A statistically disordered mixed crystal of VRhO3 (R-3c) was studied in r2SCAN+U, where its mean magnitude of ms(V) inside atomic spheres equals 1.47 Bohr magnetons.

F on O's site in V2O5 (Cc) (site 4a at 0.39 0.24 0.61) was studied in DD-RSH-CAM (remark: further charges may be stable), where its (+/0) defect level above the top of the valence band equals 2.37 eV and its (+/0) defect level below the bottom of the conduction band equals 1.85 eV.

a (100)-oriented YCoGa5 surface (P4/mmm) (YCoGa2 termination above 3 Ga) was studied in DFT-r2SCAN, where its vacuum work function equals 4.03 eV.

Within DFT-HSE06, Cl on O's site in SmOF (R-3m) (remark: 4f levels left out) is found to have a (+/0) defect level above the top of the valence band of 5.28 eV, a (+/0) defect level below the bottom of the conduction band of 0.96 eV, a (0/−) defect level above the top of the valence band of 5.45 eV and a (0/−) defect level below the bottom of the conduction band of 0.79 eV.

Within DFT-HSE06, a statistically disordered mixed crystal of GdV0.375Ga0.625O3 (Pnma) is found to have a computed band gap of 2.84 eV.

Within r2SCAN with HSE06 band edges, Zn3BeSe4 (P-43m) is found to have an n-type doping limit below the CBM of 0.42 eV.

Interstitial La in LaY3O6 (C2) (in the growth that favours it most) was studied in r2SCAN with HSE06 band edges, where its defect formation energy at the valence band maximum (q = -3) equals 20.55 eV.

a (010)-oriented Mn2B3 surface (Cmcm) (Mn termination above B) was studied in DFT-r2SCAN, where its sphere-integrated magnetic moment of the topmost manganese atoms equals 3.11 Bohr magnetons.

A neutral missing Sb atom in LaZnSbO (P4/nmm) (μ_Sb at the Sb-rich limit) was studied in DFT-r2SCAN, where its formation energy equals 1.47 eV.

V_F migration in fluorite-type calcium fluoride (q=+1) was studied in DFT-r2SCAN, where its migration energy for a nearest-neighbour jump of 2.72 Å equals 0.28 eV.

Within DFT-HSE06, NiP2S6 (C2) is found to have a computed electronic band gap of a single layer of 1.20 eV.

A Cr-on-In substitution in rh-indium oxide (in the growth regime where the defect forms most readily) was studied in r2SCAN with HSE06 band edges, where its formation energy for EF in the middle of the band gap equals -0.04 eV.